At the DFT-r2SCAN level, Sr2Sb2O5 (space group P21/m) (remark: no self-trapped carrier was found) shows a hole self-trapping energy of 0.00 eV.

According to DFT-r2SCAN, Ba2YInTe5 (space group Cmc21) (remark: no self-trapped carrier was found) has a hole self-trapping energy of 0.00 eV.

According to r2SCAN+rVV10, Mg₂CdSe₃ (space group Cc, monoclinic) (remark: no self-trapped carrier was found) has a hole self-trapping energy of 0.00 eV.

According to DFT-r2SCAN, CaLa₃AlS₇ (space group P6₃, hexagonal) (remark: no self-trapped carrier was found) has a hole self-trapping energy of 0.00 eV.

According to DFT-r2SCAN, RbInTe2 (space group I4/mcm) (remark: no self-trapped carrier was found) has a hole self-trapping energy of 0.00 eV.

According to r2SCAN+rVV10, SrGaAlSe₄ (space group P4/nbm, tetragonal) (remark: no self-trapped carrier was found) has a hole self-trapping energy of 0.00 eV.

At the DFT-r2SCAN level, ZnBeSi₂N₄ (space group Pc, monoclinic) shows a hole self-trapping energy of 0.11 eV and a separation between the STH level and the top of the valence band of 0.62 eV.

According to DFT-r2SCAN, KCuO (space group I4/mmm, tetragonal) has a hole self-trapping energy of 0.20 eV and a separation between the STH level and the top of the valence band of 0.54 eV.

According to r2SCAN+rVV10, CuAlTe₂ (space group I-42d, tetragonal) (remark: no self-trapped carrier was found) has a hole self-trapping energy of 0.00 eV.

At the r2SCAN+rVV10 level, In₂TeS₂ (space group Cmc2₁, orthorhombic) shows a hole self-trapping energy of 0.20 eV and a separation between the STH level and the top of the valence band of 0.66 eV.

At the DFT-r2SCAN level, BaSrLaBiO6 (space group Pc) shows a hole self-trapping energy of 0.595 eV and a separation between the STH level and the top of the valence band of 1.72 eV.

According to r2SCAN+rVV10, ZnBeSe₂ (space group I-42d, tetragonal) (remark: no self-trapped carrier was found) has a hole self-trapping energy of 0.00 eV.